DFT results

Compound	Space group	System	Method	Remark	Result	experiment
BaPbTi2O6	Amm2	neutral Ti vacancy, 30-atom cell	HSE	doubtful	computed largest eigenvalue gap in the neighborhood of the Fermi level 1.308 eV	-
15R-silicon carbide	-	Nb on the Si site (site 2 of 5), site fraction 1/20	r2SCAN+D3(BJ)-ATM	-	computed largest eigenvalue gap in the neighborhood of the Fermi level 2.032 eV; computed energy gap between occupied and unoccupied states 0.000 eV	undoped SiC (15R, R3m): band gap = 3.0 eV (indirect)
Al3Ga2N2P3	P1, no. 1	neutral P-site vacancy (site 1 of 3), 30-atom host supercell	HSE	-	computed largest eigenvalue gap in the neighborhood of the Fermi level 0.313 eV; computed energy gap between occupied and unoccupied states 0.313 eV; M_tot per cell 1 Bohr magnetons; maximum site-projected spin moment 0.126 Bohr magnetons	-
Al2BInP4	C2, no. 5	-	optB86b-vdW	-	computed largest eigenvalue gap in the neighborhood of the Fermi level 0.594 eV; computed energy gap between occupied and unoccupied states 0.594 eV	-
CdPb4STe4	P-1, no. 2	-	HSE	doubtful: the k-points may have missed a band edge, or a crossing of bands	computed largest eigenvalue gap in the neighborhood of the Fermi level 0.997 eV; computed energy gap between occupied and unoccupied states 0.997 eV	-
AuCsPRb	Amm2, no. 38	-	HSE	-	computed largest eigenvalue gap in the neighborhood of the Fermi level 1.287 eV; computed energy gap between occupied and unoccupied states 1.287 eV	-
GaIn3Se4	P-6m2, no. 187	S on the Se site (site 1 of 4), site fraction 1/24	DSH	-	computed largest eigenvalue gap in the neighborhood of the Fermi level 1.624 eV; computed energy gap between occupied and unoccupied states 1.624 eV	-
GaInPSb	I212121, no. 24	-	r²SCAN	-	computed largest eigenvalue gap in the neighborhood of the Fermi level 0.652 eV; computed energy gap between occupied and unoccupied states 0.652 eV	-